Compound	Space group	Case	Theory	Result
D019 Fe3Ga	-	-0.8% axial strain in the [0001] direction	LDA	magnetic moment 1.31 μ_B/atom
K2ScBiTe4	#10	-	AM05	formation energy -0.91 eV per atom